Calculated properties

When monoclinic Pt8CuAg13Au2 in Cm, No. 8 is calculated with r2SCAN, the net magnetization is 0.00 μB/atom.
We ran r2SCAN+U on triclinic Mg6Cr2RhV9O24 in P-1, No. 2 and found that its ΔHf is -2.59 eV atom⁻¹.